Q: What does rev-vdW-DF2 give for Ru2RhAl3 (P-3m1)?
A: The DOS within ~0.2 eV of EF is 0.514 states/eV per atom.

Q: What does TPSS give for trigonal LiAuSn2 (P-3m1)?
A: The DOS within ~0.2 eV of EF is 0.355 states/eV per atom and the mean Fermi speed is 9.762 10⁵ m/s.

Task: estimate the PBE result for a sheet of FeBiSbTe4.
Answer: DOS within ~0.2 eV of EF 0.600 states/eV per atom and highest spin magnetic moment among all atomic sites 3.083 μB

Q: What does r2SCAN give for trigonal HfSnNbS6 (P3m1)?
A: The DOS within ~0.2 eV of EF is 0.258 states/eV per atom.

Task: estimate the PBEsol result for Mo2Co2NiSi4 (P3m1).
Answer: DOS within ~0.2 eV of EF 0.488 states/eV per atom

Task: estimate the PBEsol result for rhombohedral PtCoO2 (R-3m).
Answer: DOS within ~0.2 eV of EF 0.190 states/eV per atom, mean Fermi speed 5.871 10⁵ m/s, orientationally averaged unscreened plasma frequency 4.532 eV, in-plane Drude plasma frequency 5.548 eV, intraband plasma energy for polarisation parallel to the c axis 0.214 eV and direction-averaged resistivity scaling figure of merit (ρ0λ) 19.80 10⁻¹⁶ Ω m²

Task: estimate the r2SCAN+rVV10 result for orthorhombic Ti2CdPb (Pmmm) (+1.5% biaxial strain in the (001) plane).
Answer: DOS within ~0.2 eV of EF 0.717 states/eV per atom, mean Fermi speed 3.520 10⁵ m/s, ΔE vs. the undeformed cell 4.925 meV atom⁻¹ and avg. in-plane stress (+ = tension) 2.832 GPa

Task: estimate the r2SCAN+rVV10 result for trigonal WReSSe3 (P3m1) (at 2 GPa).
Answer: DOS within ~0.2 eV of EF 0.426 states/eV per atom, near-EF spin polarization 40.64 % and highest spin magnetic moment among all atomic sites 0.679 μB

Q: What does PBE give for rhombohedral Zn6PAs3 (R-3m) (remark: doubtful)?
A: The DOS within ~0.2 eV of EF is 0.204 states/eV per atom.

Q: What does AM05 give for TiMoN2 (P63/mmc) (-3% biaxial strain in the (0001) plane, other dimensions held)?
A: The DOS within ~0.2 eV of EF is 0.561 states/eV per atom.

Q: What does r2SCAN give for Pb2ZrTaO6 (P4/mmm)?
A: The DOS within ~0.2 eV of EF is 0.392 states/eV per atom.

Q: What does rev-vdW-DF2 give for AuTlAsCl (P3m1) (at 3 GPa)?
A: The DOS within ~0.2 eV of EF is 0.655 states/eV per atom.